α-Al₂O₃ (surface orientation (0001), no adsorbates), ordered monolayer of the thiol C12H23F3S (R-SH → RS* + H*, R = 12,12,12-trifluorododecyl, H* on a surface anion) | r2SCAN+rVV10 on rev-vdW-DF2 geometries (remark: this kind of calculation missed its lab check; at one density or more, includes a rearrangement of the surface; at one density or more, a surface atom has sunk, which raises the work function, and another form may be as low) | optimal packing density among 2.56, 3.41 and 3.83 (lowest energy per molecule) 3.41 molecules/nm²
Co(CH₂CHCH) adsorbed on the Co (0001) facet | rev-vdW-DF2 (remark: this method missed its lab check) | formation energy referenced to solid Co and gas-phase CH₄ and H₂ 3.52 eV
surface-hydroxylated m-HfO₂(1̄11) (2.3 OH_t and 2.3 OH_br per nm²), Hf atom (in C8H21HfN2O; bonded to 2 N and O, and to 2 O of the surface) of the adsorbed product of the step O-Hf(NEt2)3* + H2O → O-Hf(NEt2)2(OH)* + HNEt2 (earlier: Hf(NEt2)4 binds at O-H and loses NEt2 as HNEt2), coverage 0.76 × 10¹⁴ cm⁻² | HSE06 ΔSCF on r2SCAN+rVV10 geometries (remark: its lab check passed, but had no case like this; its calibration, in a metal, may not carry over; the product may have lower forms; less sure for a transition metal in a compound) | binding energy E_b of the hafnium 4f7/2 level with respect to the vacuum level of the surface without adsorbates (calibrated to one measured line) 20.89 eV
subsurface interstitial H under the Si-terminated tetragonal WSi2(112) surface, 1.2 H atoms/nm², most stable site up to 2.15 Å deep | r2SCAN+rVV10 on rescaled rev-vdW-DF2 geometries (remark: the same calculation in rev-vdW-DF2 missed its lab check on pure metals) | H solution energy relative to half a gas-phase H₂ molecule (negative if exothermic) 0.68 eV | relative energy (on-surface hydrogen taken as zero) 1.43 eV
gallium arsenide in F4̄3m, substitutional Sn solute on the Ga site at a coherent (111) twin boundary, rotational twin, charge state +1 | PBEsol on rescaled r2SCAN geometries (VASP) (remark: not checked against measurements; uncertain by about 0.005 eV from the potential step across the fault) | dopant segregation energy at the site closest to the fault plane, taken from the side of the polar fault with the lower dopant energy, negative values meaning segregation is favored -0.028 eV
GaN in the NaCl (B1) structure containing 12.5% calcium and 12.5% hafnium on the metal sites, unstressed, disorder represented by a single Ga₃₆Ca₆Hf₆N₄₈ quasirandom cell | LDA (remark: the same calculation in r2SCAN+rVV10 missed its lab check) | total energy relative to the wurtzite structure 434.9 meV per formula unit
TiN (100), bare, (1-ethyl-1,4-cyclohexadiene)(ethylbenzene)ruthenium adsorbed on a full inhibitor layer of pyridine (bound by pyridine → C5H4N* + ½ H2; 4.5 per nm²), less one molecule per cell,, in-plane cell area 1.78 nm² | r2SCAN+rVV10 (remark: its electronic state is in doubt) | min. d(H···H) between adsorbate and inhibitor 2.05 Å | z-position of the precursor Ru relative to the top heavy atom of the undisturbed layer 3.2 Å | Bader net charge of the adsorbate 0.01 e
amorphous mixed oxide of indium, gallium and zinc in the atomic proportions 5:1:3, O atom (neighbours Zn at 2.01 Å (which has 4 O), In at 2.11 Å (5 O), In at 2.17 Å (7 O), In at 2.30 Å (6 O); 2.51 Å from the defect) at an O vacancy (charge +2; the missing O was bonded to 2 In and 1 Zn; nearest metals Zn at 2.0 Å, In at 2.4 Å, In at 2.5 Å, In at 3.4 Å and In at 3.5 Å) | HSE06 on r2SCAN geometries (remark: such values missed their lab check; a learned potential made the glass; the sign means little, as η is near 1) | C_Q(¹⁷O) 2.32 MHz | asymmetry parameter of the nuclear quadrupole interaction 0.99
adsorbate-free Ir(111), reaction MoO2Cl2 → MoO2Cl* + Cl* (dissociative adsorption), in-plane supercell area 1.02 nm² | r2SCAN+rVV10 (remark: this method missed its lab check on barriers; a higher saddle may lie on the way; the saddle covers only a later part of the step) | energy barrier measured from the start of the path 0.04 eV | E_TS − E(separated reactants) -2.44 eV | activation energy of the reverse reaction 0.21 eV
Ge–Ge bond oxidation in GeF₃-GeH₃ (a germanium cluster model) by H₂O₂ in aqueous solution, stepwise oxidation mechanism, 3 additional explicit waters, etchant concentration 1 mol/L | r2SCAN-D4/SMD//B3LYP-D4 (remark: this method missed its lab check) | ΔG_PC relative to isolated reactants (T = 25 °C) -373.3 kJ/mol
180° domain wall on (010) in polar orthorhombic (Pca21) Hf₀.₉₄₄Ce₀.₀₅₆O₂, no phase flip of the tetragonal pattern, polar layers coincident across the wall, a single random decoration of 216 lattice sites | r2SCAN on r2SCAN+rVV10 geometries (remark: not checked against measurements) | domain wall energy 363 mJ/m² | mean barrier for the wall to move one step, held flat (with oxygen staying in its cation tetrahedron) 73 mJ/m²
GeCl(g) + e⁻ → Ge(g) + Cl⁻(g) | r2SCAN-D4//ωB97X-D3(BJ) (remark: not checked against measurements; an atom's spin-orbit lowering may be too small) | thermochemical threshold at 0 K 0.60 eV
silicon, substitutional Fe impurity, charge +1, spin 3/2, about Cs symmetry, nucleus: Fe with 4 Si at 2.36 to 2.43 Å, part of the defect and with the most spin | PBEsol on HSE06 geometries (remark: not fully relaxed; another electronic state than HSE06's; may be spin-contaminated; not a gapped ground state in this method; sensitive to the k-mesh) | spin density integrated over the atom's Voronoi cell 2.750 electrons
surface reaction SiCl* + H* → HCl* + Si* on the Si-terminated CoSi₂(111) surface | harmonic transition-state theory on r2SCAN+rVV10//rev-vdW-DF2 (remark: the same calculation in rev-vdW-DF2 missed its lab check on barriers) | log10 of the forward rate coefficient in s⁻¹ per surface site at 200 °C, for unit coverages of the reactants -9.7 | log10 of the forward rate coefficient in s⁻¹ per surface site at 300 °C, for unit coverages of the reactants -5.6 | log10 of the forward rate coefficient in s⁻¹ per surface site at 400 °C, for unit coverages of the reactants -2.6 | log10 k_b (s⁻¹ per site, unit coverages) at 300 °C 8.0
gas-phase oxygen transfer Ru(dmbd)(CO)2 + N2O → RuO(dmbd)(CO)2 + N2, dmbd: 2,3-dimethylbutadiene | transition-state theory with Eckart tunneling on ωB97M-V//ωB97X-D3(BJ) (remark: this method missed its lab check on rates; spin-contaminated; part of the path wasn't followed, so the barrier may be higher) | log10(k_∞/k_coll) at 100 °C -17.6 | log10(k_∞/k_coll) at 200 °C -14.8 | log10(k_∞/k_coll) at 300 °C -13.0 | log10(k_∞/k_coll) at 400 °C -11.7
dissociation of adsorbed RuO₄ into adsorbed RuO₃ and O on the Ru-covered, Al-terminated RuAl(100) surface (22.3 Ru nm⁻²), slab cell with a surface area of 1.07 nm² | rev-vdW-DF2 (remark: this method missed its lab check on clean surfaces' barriers; the program warned about an electronic state; it may split as it lands; the surface itself rearranges; the layer rearranges into a lower form than its reference; the layer is metastable) | forward barrier E_a,fwd, referenced to the adsorbed reactant 0.87 eV
Al/Mo-terminated A15 Mo3Al(100) with a flat, clean surface, (1×1) surface cell | r2SCAN | change in the topmost interlayer distance, relative to its unrelaxed value -17.9 %
gaseous trimethylsilane (SiHMe3), C atom (bonded to 3 H and Si; one of 3 alike), molecule in vacuo | r2SCAN+rVV10 | bond length d(C-H) 1.09 Å | bond length d(C-Si) 1.87 Å
amorphous SiO₂ with 4.1 × 10¹⁴ OH groups/cm², reaction O-H* + SiH3(NiPr2) → O-SiH2(NiPr2)* + H2 (first ligand exchange), A_cell = 1.45 nm² | rev-vdW-DF2//r2SCAN+rVV10 (remark: not checked against measurements; one patch of a glass that a learned potential made) | binding energy of the reactant to the surface (negative if bound) -0.91 eV | reaction energy after byproduct desorption, relative to the separated reactants -1.61 eV | ΔE_rxn (separated reactants → separated products, best site found) -1.73 eV | ΔE (separated reactants → adsorbed products, before desorption) -1.37 eV
adsorbate-free Ru(0001), band of the torsion of CH3 bonded to Ru and Si (2 modes per cell) at the reacting site before the step Cl* + SiMe3* → SiMe3Cl (earlier: SiMe3Cl dissociates at its bond to Cl), 1.0 nm² per periodic cell | rev-vdW-DF2 (remark: such values missed their lab check in r2SCAN+rVV10) | intensity-weighted band centre (harmonic) 328 cm⁻¹
the reaction NH3* + Br* → NH2* + HBr* on Si-terminated TaSi2(10-12) | harmonic transition-state theory on rev-vdW-DF2 (remark: this method missed its lab check on barriers) | log10 of the forward rate coefficient in s⁻¹ per surface site at 200 °C, for unit coverages of the reactants 0.1 | log10 of the forward rate coefficient in s⁻¹ per surface site at 300 °C, for unit coverages of the reactants 2.4 | log10 of the forward rate coefficient in s⁻¹ per surface site at 400 °C, for unit coverages of the reactants 4.0 | log10 k_b (s⁻¹ per site, unit coverages) at 300 °C 8.1
rock-salt phase of MgO, stress-free, space group Fm-3m, pseudocubic axes a ≤ b ≤ c | PBEsol (remark: the same calculation in r2SCAN+rVV10 missed its lab check) | soft-mode frequency along the a axis 391 cm⁻¹ | wavenumber of the soft transverse optical phonon polarised along b 391 cm⁻¹ | polar soft-mode frequency ω_SM along c 391 cm⁻¹ | soft-mode fraction of the ionic dielectric tensor component ε_ion,aa 1 | relative weight of the soft mode in the phonon part of the permittivity (E ∥ b) 1 | Δε_soft/ε_ion along c 1
exchange reaction TiF₄(g) + Al(C₂H₅)₃(g) → Ti(C₂H₅)F₃(g) + Al(C₂H₅)₂F(g) | transition-state theory with Eckart tunneling on PBE0-D3(BJ)//ωB97X-D3(BJ) (remark: not checked against measurements; overstated, as the saddle lies below the reactants) | log₁₀ of the rate coefficient in cm³ molecule⁻¹ s⁻¹ at 100 °C in the high-pressure limit -9.6 | log₁₀ of the rate coefficient in cm³ molecule⁻¹ s⁻¹ at 200 °C in the high-pressure limit -10.2 | log₁₀ of the rate coefficient in cm³ molecule⁻¹ s⁻¹ at 300 °C in the high-pressure limit -11.0 | log₁₀ of the rate coefficient in cm³ molecule⁻¹ s⁻¹ at 400 °C in the high-pressure limit -11.5
clean Ge(001) 2×1, reaction SiHCl3(g) → SiCl3* + H* (dissociative adsorption) at the two atoms of one dimer (bare Ge and bare Ge), in-plane supercell area 2.56 nm² | HSE06-D3(BJ)//r2SCAN+rVV10 (remark: r2SCAN+rVV10 missed its lab check on barriers) | energy barrier measured from the adsorbed state 0.68 eV | E_TS − E(separated reactants) 0.00 eV | activation energy of the reverse reaction 1.94 eV | overall barrier height, largest energy difference between any state and a later, higher one 0.68 eV
underdense amorphous InGaZnO₄ of density 4.75 g/cm³, O atom (bonded to 2 Ga and 1 Zn; 3.91 Å from the defect) at interstitial H (charge -1; as a hydroxyl; nearest metals Ga at 2.4 Å, Ga at 2.5 Å, Zn at 2.5 Å, Zn at 3.2 Å and In at 3.4 Å) | HSE06 on r2SCAN geometries (remark: such values missed their lab check; a learned potential made the glass; metals trap two of the electrons, and in HSE06 such forms are almost never as stable as charge +1; includes a lasting rearrangement of the glass) | C_Q(¹⁷O) 4.03 MHz
gas-phase reaction SiH₂Cl₂ + HCOOH → SiH₂ClOCHO + HCl | PBE0-D3(BJ)//ωB97X-D3(BJ) (remark: the same calculation in ωB97M-V missed its lab check on activation energies) | activation enthalpy ΔH‡ at 298 K for the singlet pathway from isolated reactants 55.7 kJ/mol
a-SiBCN containing 8 at.% H (Si₂₈B₂₄N₅₄C₈H₁₀ cell), reaction B-N + HF → B-F + H-N of one molecule with one B-N bond, single typical site: bond length 1.43 Å, B under attack with 3 N neighbors, departing N with 3 B neighbors and angles to the bond of 111° and 123° | transition-state theory on r2SCAN+rVV10 (remark: not checked against measurements; the glass is a bond-switching model; this glass's gap and easiest reactions may be those of defects; may be several orders of magnitude too high; the attacked bond doesn't fully break; no tunnelling or back reaction) | log₁₀ k (k in s⁻¹, from the reactant complex, 25 °C) -11.7 | log10 of the number of reactions per bond per second at 25 °C when equilibrated with the gas at 1 bar -11.7
zinc-blende boron arsenide, interstitial Ti | DD-RSH-CAM (remark: a lower state may be missing; less sure for a partly filled d or f shell; this method missed its lab check) | ε(+/0) − E_v 1.30 eV | E_c − ε(+/0) 0.50 eV | ε(0/−) − E_v 1.61 eV | E_c − ε(0/−) 0.18 eV
hydroxylated bixbyite In2O3(111), with 3.4 bridging OH per nm², band of the antisymmetric Mo-O stretch of O bonded to In and Mo (2 modes per cell) at the reacting site after the step O-H* + MoO2Cl2 → O-MoO2Cl* + HCl, 1.8 nm² cell | rev-vdW-DF2 (remark: such values missed their lab check in r2SCAN+rVV10; the product may have lower forms) | intensity-weighted band centre (harmonic) 872 cm⁻¹
non-crystalline In-Zn oxide of metal composition In:Zn = 1:1, O atom (neighbours Zn at 1.85 Å (which has 4 O), In at 2.13 Å (6 O), In at 2.19 Å (6 O); 3.82 Å from the defect) at an O vacancy (charge 0; the missing O was bonded to 4 In; nearest metals In at 1.7 Å, In at 2.2 Å, In at 2.3 Å, In at 2.6 Å and Zn at 3.1 Å) | LAK ΔSCF on r2SCAN geometries (remark: not checked against measurements; a learned potential made the glass; includes a lasting rearrangement of the glass) | ΔE_B(O 1s) with respect to the pristine-film O average -0.52 eV
gas-phase reaction SiF3(NiPr2) → SiF3(NHiPr) + propene | ωB97M(2)//PBE0-D3(BJ) (remark: not checked against measurements) | ΔrH(298 K) 66.3 kJ/mol
interstitial Hf in amorphous Ti₄₂C₁₇N₄₁, inserted into the largest voids, then relaxed, average over sites | r2SCAN (remark: a learned potential made the glass) | Hf Bader charge in the transition state for the lowest-barrier migration hop 2.07 e | Bader volume of Hf at the saddle point of the lowest-barrier hop 13.2 Å³ | local magnetic moment of Hf at the transition state of the lowest-barrier jump 0.0 μB | shortest interatomic distance to Hf at the saddle point of the minimum-barrier jump 2.05 Å